Simulation summary

* Ti$_{2}$CN [No. 141], B$_{i}$ diffusion, in the (001) plane, along the fastest direction, B$_{2}$H$_{6}$ and H$_{2}$ at 1 bar each, hypothetical dilute solid solution with no compound phases: RPBE + harmonic transition-state theory on rescaled r2SCAN geometries and vibrations (remark: not checked against measurements) log10 P (permeability in atoms/m/s, T = 100 °C) -31.6, log10 P (permeability in atoms/m/s, T = 400 °C) -5.3, log10 P (permeability in atoms/m/s, T = 800 °C) 7.0
* niobium nitride Nb$_{2}$N [No. 162], F$_{i}$ diffusion, in the (001) plane, along the fastest direction, HF and H$_{2}$ at 1 bar each, hypothetical dilute solid solution with no compound phases: RPBE + harmonic transition-state theory on rescaled r2SCAN geometries and vibrations (remark: not checked against measurements; one hop wasn't confirmed by a DFT saddle, so a barrier may be higher) log10 P (permeability in atoms/m/s, T = 100 °C) -25.3, log10 P (permeability in atoms/m/s, T = 400 °C) -6.4, log10 P (permeability in atoms/m/s, T = 800 °C) 2.4
* Pd2Si [P-62m], Cl migration by the interstitial mechanism, on the way Cl takes a site of Pd and pushes that atom out, in the fastest direction, nearly isotropic, under 1 bar each of HCl and H2, as if the solution stayed dilute and no compound formed: r2SCAN + harmonic transition-state theory (remark: not checked against measurements; the whole cell distorts at a saddle, so it may depend much on the cell's size; the small cell strains the saddle, raising its energy; the barrier within one plane is at rougher settings; one hop wasn't confirmed by a DFT saddle, so a barrier may be higher; a lower path may have been missed) log10 P (permeability in atoms/m/s, T = 100 °C) -53.6, log10 P (permeability in atoms/m/s, T = 400 °C) -22.1, log10 P (permeability in atoms/m/s, T = 800 °C) -7.1
* titanium aluminum nitride TiAlN$_{2}$ [No. 141], I$_{i}$ diffusion, I replacing N at rest, the N atom expelled, fastest in-plane direction of (001), under 1 bar of I2 gas, ideal dilute solution, no compound phase: r2SCAN+rVV10 + harmonic transition-state theory on rescaled r2SCAN geometries and vibrations (remark: not checked against measurements; the small cell strains the interstitial, raising its energy; the small cell strains the saddle, raising its energy; one saddle of the network is mostly a move of host atoms, with an assumed prefactor; a lower path may have been missed; reaching this path from the most stable site may cost more) log10 P (permeability in atoms/m/s, T = 100 °C) -234.0, log10 P (permeability in atoms/m/s, T = 400 °C) -122.4, log10 P (permeability in atoms/m/s, T = 800 °C) -70.5
* tantalum nitride Ta$_{5}$N$_{6}$ [No. 193], H$_{i}$ diffusion, without tunneling correction, parallel to [001] (fastest direction), H$_{2}$ pressure of 1 bar, dilute-solution approximation, ignoring compound precipitation: PBEsol + harmonic transition-state theory on rescaled r2SCAN geometries and vibrations (remark: not checked against measurements; the real crystal is probably full of vacancies, unlike this ideal one) log10 P (permeability in atoms/m/s, T = 100 °C) -7.6, log10 P (permeability in atoms/m/s, T = 400 °C) 4.4, log10 P (permeability in atoms/m/s, T = 800 °C) 9.9
* titanium silicide Ti$_{5}$Si$_{3}$ [No. 193], Cl$_{i}$ diffusion, along the fastest direction [001], p(Cl$_{2}$) = 1 bar, assuming a dilute solution and no compound formation: r2SCAN + harmonic transition-state theory (remark: not checked against measurements; one saddle of the network is mostly a move of host atoms, with an assumed prefactor; beyond the dilute limit, so only a formal value) log10 P (permeability in atoms/m/s, T = 100 °C) -0.3, log10 P (permeability in atoms/m/s, T = 400 °C) 7.3, log10 P (permeability in atoms/m/s, T = 800 °C) 10.8
* Pd [No. 225], He$_{i}$ diffusion, at 1 bar He, assuming a dilute solution and no compound formation: r2SCAN + harmonic transition-state theory (remark: not checked against measurements; run without spin, though r2SCAN would give the crystal moments; rough, as the barrier is comparable to kT) log10 P (permeability in atoms/m/s, T = 100 °C) -35.1, log10 P (permeability in atoms/m/s, T = 400 °C) -12.2, log10 P (permeability in atoms/m/s, T = 800 °C) -1.6
* RuSi [Pm-3m], Ar migration by the interstitial mechanism, at rest Ar takes a site of Si and pushes that atom out, under 1 bar of Ar, as if the solution stayed dilute and no compound formed: r2SCAN + harmonic transition-state theory (remark: not checked against measurements; the small cell strains the interstitial, raising its energy; the small cell strains the saddle, raising its energy) log10 P (permeability in atoms/m/s, T = 100 °C) -188.9, log10 P (permeability in atoms/m/s, T = 400 °C) -98.0, log10 P (permeability in atoms/m/s, T = 800 °C) -55.7
* Ta [No. 136], B$_{i}$ diffusion, in the (001) plane, along the fastest direction, B$_{2}$H$_{6}$ and H$_{2}$ at 1 bar each, hypothetical dilute solid solution with no compound phases: r2SCAN + harmonic transition-state theory (remark: this method missed its lab check on diffusivities; beyond the dilute limit, so only a formal value) log10 P (permeability in atoms/m/s, T = 100 °C) 19.8, log10 P (permeability in atoms/m/s, T = 400 °C) 23.4, log10 P (permeability in atoms/m/s, T = 800 °C) 25.2
* PtAl2 [Fm-3m], Br migration by the interstitial mechanism, at rest Br takes a site of Pt and pushes that atom out, under 1 bar each of HBr and H2, as if the solution stayed dilute and no compound formed: r2SCAN + harmonic transition-state theory (remark: not checked against measurements; the lowest interstitial has a host atom off its site, which may take a high barrier to reach; in the undisturbed crystal it would dissolve less, bind to vacancies much more strongly and perhaps move faster; one saddle of the network is mostly a move of host atoms, with an assumed prefactor; reaching this path from the most stable site may cost more) log10 P (permeability in atoms/m/s, T = 100 °C) -40.9, log10 P (permeability in atoms/m/s, T = 400 °C) -14.6, log10 P (permeability in atoms/m/s, T = 800 °C) -2.3
* molybdenum phosphide MoP [No. 187], Cl$_{i}$ diffusion, via kick-out of P by Cl, along the fastest direction [001], p(HCl) = p(H$_{2}$) = 1 bar, assuming a dilute solution and no compound formation: PBEsol + harmonic transition-state theory on rescaled r2SCAN geometries and vibrations (remark: not checked against measurements; the small cell strains the saddle, raising its energy; one saddle of the network is mostly a move of host atoms, with an assumed prefactor; reaching this path from the most stable site may cost more) log10 P (permeability in atoms/m/s, T = 100 °C) -114.1, log10 P (permeability in atoms/m/s, T = 400 °C) -55.4, log10 P (permeability in atoms/m/s, T = 800 °C) -28.1
* W [Pm-3n], P migration by the interstitial mechanism, under 1 bar each of PH3 and H2, as if the solution stayed dilute and no compound formed: r2SCAN+rVV10 + harmonic transition-state theory on rescaled r2SCAN geometries and vibrations (remark: not checked against measurements) log10 P (permeability in atoms/m/s, T = 100 °C) -34.3, log10 P (permeability in atoms/m/s, T = 400 °C) -8.7, log10 P (permeability in atoms/m/s, T = 800 °C) 3.3